First-principles data

Q: What does PBEsol ΔSCF on r²SCAN+rVV10 geometries give for an F atom (in HF, which has no bond to the surface; bonded to H; donating an H bond to F) of reacted F2 (split into F (on Si) and HF (with H from the slab, with no bond to the surface)) on fully H-covered 4H-SiC(0001) (one adatom on each surface Si site) (coverage 1.02 per nm²) (remark: not checked against measurements; other products may be lower)?
A: The F 1s core-level shift (CLS) from F bonded to F in the free F<sub>2</sub> molecule is -5.40 eV.

Task: estimate the PBEsol ΔSCF on r²SCAN+rVV10 geometries result for an F atom (bonded to Hf of the surface) of reacted XeF2 (split into Xe (with no bond to the surface) and 2 × F (on Hf)) on amorphous HfO<sub>2</sub> bearing 6.7 fluorine atoms per square nanometer (coverage 0.84 per nm²) (remark: not checked against measurements; one small patch, and a learned potential made the glass; the surface is metastable, as it has a lower form; other products may be lower).
Answer: F 1s binding energy minus that of F bonded to Xe in gaseous XeF<sub>2</sub> -2.13 eV

Task: estimate the HSE06 ΔSCF on r²SCAN+rVV10 geometries result for an F atom (in a molecule with no bond to the surface; bonded to C; one of 8 alike) of intact adsorbed octafluorocyclobutane on clean amorphous InGaZnO<sub>4</sub> (coverage 0.86 per nm²) (remark: not checked against measurements; one small patch, and a learned potential made the glass).
Answer: F 1s binding energy minus that of F bonded to C in gaseous C<sub>4</sub>F<sub>8</sub> -0.72 eV

Task: estimate the r²SCAN ΔSCF on r²SCAN+rVV10 geometries result for an F atom (bonded to Ge of the surface; accepting an H bond from O) of reacted XeF2 (split into Xe (with no bond to the surface), F (on Ge) and F (on Si)) on Si<sub>0.5</sub>Ge<sub>0.5</sub>(100) passivated with OH on the Si end and H on the Ge end of every dimer, switching sides from one dimer to the next in the row (coverage 0.82 per nm²) (remark: not checked against measurements; one random arrangement of the alloy; other products may be lower).
Answer: F 1s binding energy minus that of F bonded to Xe in gaseous XeF<sub>2</sub> -2.40 eV, F 1s binding-energy shift excluding final-state relaxation, relative to F bound to Xe in gaseous XeF<sub>2</sub> -0.68 eV and final-state component ΔE<sub>final</sub> of the F 1s shift from F bonded to Xe in XeF<sub>2</sub> gas -1.72 eV

Task: estimate the PBEsol ΔSCF on r²SCAN+rVV10 geometries result for an F atom (in F5W; bonded to W; F-W 1.88 Å) of the adsorbed product of the step WF6 → WF5* + F* on bare InP(110) (coverage 0.68 per nm²) (remark: not checked against measurements; the product may have lower forms; less sure, as electrons probably drifted into a level that the hole pulls down).
Answer: F 1s binding energy minus that of F bonded to W in gaseous WF<sub>6</sub> -4.13 eV

Q: What does RPBE ΔSCF on r²SCAN+rVV10 geometries give for an F atom (in ClF; bonded to Cl) of reacted ClF3 (split into ClF2 (on Ru) and F (on Ru)) on Ru(0001)-(1×1)-H with H in all fcc hollows (coverage 0.99 per nm²) (remark: not checked against measurements; other products may be lower)?
A: The ΔE<sub>B</sub>(F 1s) + Φ(adsorbate-free surface), relative to the average over 3 F bonded to Cl in gaseous ClF<sub>3</sub> is -4.95 eV.

Q: What does r²SCAN ΔSCF on r²SCAN+rVV10 geometries give for an F atom (bonded to B, and to Ta of the surface; one of 2 alike) of intact adsorbed BF3 on bare cubic TaN(100), distorted (coverage 0.65 per nm²) (remark: not checked against measurements; the thin slab distorts; the surface is metastable, as it has a lower form; the slab is probably too thin, so it may be 0.4 eV off)?
A: The ΔBE(F 1s) vs. F bonded to B in BF<sub>3</sub>(g) (adsorbate-free surface work function Φ added) is -4.48 eV, the F 1s BE shift, initial-state part (adsorbate-free surface WF added, reference: F bonded to B in gas-phase BF<sub>3</sub>) is -1.04 eV and the F 1s BE shift due to final-state effects, referenced to F bound to B in BF<sub>3</sub> vapor (WF of the adsorbate-free surface added to the BE) is -3.44 eV.

Task: estimate the r²SCAN ΔSCF on r²SCAN+rVV10 geometries result for an F atom (bonded to Hf; one of 2 alike) of intact adsorbed HfF4 on NH<sub>2</sub>-, OH- and NH-terminated amorphous Si<sub>2</sub>N<sub>2</sub>O (1.7, 3.4 and 3.4 per nm², respectively) (coverage 0.85 per nm²) (remark: not checked against measurements; one small patch, and a learned potential made the glass; the surface is metastable, as it has a lower form).
Answer: F 1s binding energy minus that of F bonded to Hf in gaseous HfF<sub>4</sub> -3.09 eV, F 1s binding-energy shift excluding final-state relaxation, relative to F bound to Hf in gaseous HfF<sub>4</sub> -2.04 eV and final-state component ΔE<sub>final</sub> of the F 1s shift from F bonded to Hf in HfF<sub>4</sub> gas -1.05 eV

Q: What does PBEsol ΔSCF on r²SCAN+rVV10 geometries give for an F atom (bonded to C; F-C 1.32 Å; one of 3 alike) of intact adsorbed hexafluoroacetylacetone (enol) on adsorbate-free β-Ga<sub>2</sub>O<sub>3</sub>(010) (coverage 0.73 per nm²) (remark: not checked against measurements; the surface is metastable, as it has a lower form; at best metastable, as a reacted form is lower; a bond of the surface opens)?
A: The ΔE<sub>B</sub>(F 1s) vs. F bonded to C in gas-phase Hhfac, mean of 3 alike atoms is -0.12 eV.

Q: What does r²SCAN ΔSCF on r²SCAN+rVV10 geometries give for an F atom (bonded to C; F-C 1.31 Å; one of 2 alike) of intact adsorbed hexafluorobutadiene on ZrO<sub>2</sub>(-111) (monoclinic, clean surface) (coverage 0.75 per nm²) (remark: not checked against measurements; at best metastable, as a reacted form is lower)?
A: The F 1s chemical shift referenced to F bonded to C in gas-phase C<sub>4</sub>F<sub>6</sub> (F–C 1.31 Å) is -1.44 eV, the initial-state part of the F 1s shift (relative to F bonded to C in gaseous C4F6, F-C 1.31 Å) is -0.29 eV and the final-state (screening) part of the F 1s shift (relative to F bonded to C in gaseous C4F6, F-C 1.31 Å) is -1.15 eV.

Task: estimate the r²SCAN ΔSCF result for the F<sub>O</sub>–Y<sub>Hf</sub> pair in ordered Hf<sub>0.5</sub>Zr<sub>0.5</sub>O<sub>2</sub> (Pc, No. 7) (polar orthorhombic phase, Hf and Zr in alternate (001) planes, charge -2, on the O site with 2 Zr at 2.04 to 2.16 Å and 1 Hf at 2.13 Å, atom: F with 2 Zr at 2.18 to 2.19 Å, 1 Y at 2.35 Å and 4 O at 2.51 to 2.66 Å, part of the defect) (remark: such values missed their lab check, which had only other elements).
Answer: F 1s core-level shift with respect to F_O in the +1 charge state -0.70 eV, initial-state component of the F 1s XPS chemical shift, referenced to fluorine substituting for oxygen in the +1 charge state -0.68 eV and final-state contribution to the F 1s core-level shift relative to F on the O site in charge state +1 -0.02 eV

Q: What does r²SCAN ΔSCF on r²SCAN+rVV10 geometries give for an F atom (bonded to C; one of 6 alike) of intact adsorbed hexafluoroacetylacetone (enol) on bare NiSi(010), in the setting Pnma, whose b is the shortest axis (coverage 0.89 per nm²) (remark: not checked against measurements; the thin slab distorts; the surface is metastable, as it has a lower form)?
A: The core-level F 1s binding-energy shift (relative to F bonded to C in gaseous Hhfac, a mean over 6 such atoms, after adding the adsorbate-free surface's work function) is -1.97 eV, the initial-state part of the F 1s shift (relative to F bonded to C in gaseous Hhfac, a mean over 6 such atoms, after adding the adsorbate-free surface's work function) is -0.23 eV and the final-state (screening) part of the F 1s shift (relative to F bonded to C in gaseous Hhfac, a mean over 6 such atoms, after adding the adsorbate-free surface's work function) is -1.74 eV.

Q: What does PBEsol ΔSCF on r²SCAN+rVV10 geometries give for an F atom (bonded to C; F-C 1.38 Å; one of 3 alike) of intact adsorbed hexafluoroacetylacetone (enol) on clean Mo(110) surface (coverage 0.89 per nm²) (remark: not checked against measurements)?
A: The core-level F 1s binding-energy shift (relative to F bonded to C in gaseous Hhfac, a mean over 3 such atoms, after adding the adsorbate-free surface's work function) is -2.32 eV.

Task: estimate the HSE06 ΔSCF on r²SCAN+rVV10 geometries result for an F atom (bonded to C; 2.2 Å above the adsorbate-free surface's top heavy atom; one of 3 alike) of intact adsorbed hexafluoroacetylacetone (enol) on β-Si<sub>3</sub>N<sub>4</sub>(0001) (6.0 NH<sub>2</sub>/nm², 6.0 NH/nm²) (coverage 0.67 per nm²) (remark: not checked against measurements; at best metastable, as a reacted form is lower).
Answer: core-level F 1s binding-energy shift (relative to F bonded to C in gaseous Hhfac, F-C 1.35 Å) -3.21 eV

Task: estimate the RPBE ΔSCF on r²SCAN+rVV10 geometries result for an F atom (bonded to Ti of the surface; accepting an H bond from O) of reacted ClF3 (split into Cl (on Ti), 2 × F (on Ti) and HF (with H from the slab, with no bond to the surface)) on (111) face of TiN with a full O adlayer, one-third H-capped, occupying the positions of the missing next N layer (coverage 1.08 per nm²) (remark: not checked against measurements; an idealized termination; other products may be lower).
Answer: ΔE<sub>B</sub>(F 1s) + Φ(adsorbate-free surface), relative to the average over 3 F bonded to Cl in gaseous ClF<sub>3</sub> -5.21 eV

Q: What does r²SCAN ΔSCF on r²SCAN+rVV10 geometries give for an F atom (bonded to In of the surface) of reacted ClF3 (split into ClF2 (on In and O) and F (on In)) on bare bixbyite In2O3(111) (coverage 0.56 per nm²) (remark: not checked against measurements; other products may be lower)?
A: The F 1s BE shift from the 3-atom average of F bonded to Cl in gas-phase ClF<sub>3</sub> is -4.22 eV, the initial-state contribution to the F 1s XPS shift relative to F bonded to Cl in the isolated ClF<sub>3</sub> molecule, averaged over 3 such atoms is -2.47 eV and the ΔBE_final(F 1s) vs. F bonded to Cl in gas-phase ClF<sub>3</sub>, averaged over 3 atoms of this kind is -1.75 eV.

Q: What does PBEsol ΔSCF on r²SCAN+rVV10 geometries give for an F atom (bonded to Zn of the surface) of intact adsorbed ClF3 on hydroxylated (0001) surface of wurtzite ZnO with 5.6 bridging OH groups per nm² (coverage 0.92 per nm²) (remark: not checked against measurements; the slab has an unscreened polarization field; partly dissociated, with a bond stretched by over 18%; at best metastable, as a reacted form is lower; a bond of the surface opens)?
A: The F 1s core-electron binding energy shift (ΔCEBE) from F attached to Cl by a bond of 1.71 Å in gaseous ClF<sub>3</sub> is -5.45 eV.

Task: estimate the r²SCAN ΔSCF result for the F<sub>O</sub>–V<sub>O</sub> pair in cubic scandium oxide (charge -1, atom: F with 4 Sc at 2.14 to 2.55 Å and 4 O at 2.67 to 2.76 Å, part of the defect) (remark: such values missed their lab check, which had only other elements).
Answer: F 1s core-level shift with respect to F_O in the +1 charge state -0.84 eV, initial-state component of the F 1s XPS chemical shift, referenced to fluorine substituting for oxygen in the +1 charge state -0.71 eV and final-state contribution to the F 1s core-level shift relative to F on the O site in charge state +1 -0.13 eV

Q: What does PBEsol ΔSCF on r²SCAN+rVV10 geometries give for an F atom (bonded to Ta, and to Al of the surface; one of 2 alike) of intact adsorbed TaF5 on clean NiAl(110) slab (coverage 1.08 per nm²) (remark: not checked against measurements)?
A: The ΔE<sub>B</sub>(F 1s) + Φ(adsorbate-free surface), relative to the average over 5 F bonded to Ta in gaseous TaF<sub>5</sub> is -3.19 eV.

Q: What does HSE06 ΔSCF on r²SCAN+rVV10 geometries give for an F atom (in F4W; bonded to W; F-W 1.84 Å; one of 2 alike) of the adsorbed product of the step WF5* → WF4* + F* (earlier: WF6 dissociates at its bond to F) on bare Ge(100) slab with p(2×2) dimer buckling (coverage 0.78 per nm²) (remark: not checked against measurements; the product may have lower forms; less sure, as electrons probably drifted into a level that the hole pulls down)?
A: The F 1s binding energy minus that of F bonded to W in gaseous WF<sub>6</sub> is -4.07 eV.

Q: What does PBEsol ΔSCF on r²SCAN+rVV10 geometries give for an F atom (bonded to 3 La of the surface; F-surface La 2.51 to 2.62 Å; one of 2 alike) of reacted hexafluorobutadiene (split into 3 × F (on La) and C4F3 (on La and O)) on clean hexagonal La<sub>2</sub>O<sub>3</sub>(0001) (coverage 0.83 per nm²) (remark: not checked against measurements; other products may be lower; a little less sure, as it converged slowly)?
A: The core-level F 1s binding-energy shift (relative to F bonded to C in gaseous C4F6, a weighted mean over 6 such atoms) is -6.06 eV.

Task: estimate the PBEsol ΔSCF on r²SCAN+rVV10 geometries result for an F atom (in C4F3; bonded to C; one of 3 alike) of reacted hexafluorobutadiene (split into C4F3 (on Si and Ti) and 3 × F (on Ti)) on clean C54-TiSi<sub>2</sub>(001) (coverage 0.64 per nm²) (remark: not checked against measurements; the thin slab distorts; the surface is metastable, as it has a lower form; other products may be lower).
Answer: ΔE<sub>B</sub>(F 1s) + Φ(adsorbate-free surface), relative to the average over 6 F bonded to C in gaseous C<sub>4</sub>F<sub>6</sub> -4.35 eV

Q: What does PBEsol ΔSCF on r²SCAN+rVV10 geometries give for an F atom (bonded to Ti of the surface; one of 2 alike) of reacted XeF2 (split into Xe (with no bond to the surface) and 2 × F (on Ti)) on OH-terminated anatase TiO<sub>2</sub>(001) (4.7 terminal OH nm⁻²) (coverage 0.78 per nm²) (remark: not checked against measurements; the real surface's full reconstruction is left out; other products may be lower)?
A: The F 1s binding energy minus that of F bonded to Xe in gaseous XeF<sub>2</sub> is -2.08 eV.

Task: estimate the PBEsol ΔSCF on r²SCAN+rVV10 geometries result for an F atom (bonded to S; F-S 1.57 Å; one of 2 alike) of intact adsorbed SF4 on Ir(111) surface with a 1/4 ML (2×2) oxygen overlayer in fcc hollow sites (coverage 0.98 per nm²) (remark: not checked against measurements; at best metastable, as a reacted form is lower).
Answer: E<sub>B</sub>(F 1s) plus adsorbate-free surface work function, minus E<sub>B</sub> of F bonded to S in gaseous SF<sub>4</sub> (F–S 1.56 Å) -3.09 eV